When the Zn–Cu complex (Zn$_\text{Si}$–Cu$_\text{i}$) in diamond cubic silicon (space group Fd$\bar{3}$m) (charge 0, spin 1/2, about Cs symmetry, nucleus: Si with 3 Si at 2.34 to 2.36 Å, 1 Zn at 2.42 Å and 1 Cu at 2.64 Å, 3.93 Å from the atom with the most spin) is calculated with r²SCAN on HSE06 geometries, the Voronoi atomic spin population ρ is 0.004 electrons.